First-principles data

Q: What does optPBE-vdW give for CsCl-type KH in Pm-3m (ε_biax = -2.4% in the (001) plane)?
A: The lowest q = 0 optical phonon frequency ν_opt (minus sign if imaginary) is 451.4 1/cm.